Calculated properties

Crystal  Symmetry  Case  Method  Remark  Highest phonon wavenumber at q = 0 (without LO–TO splitting) [cm⁻¹]
Co4Ni4AsP3  I4mm  at 2.5 GPa  PET-OMAD-S (machine-learned potential)  without LO-TO splitting  487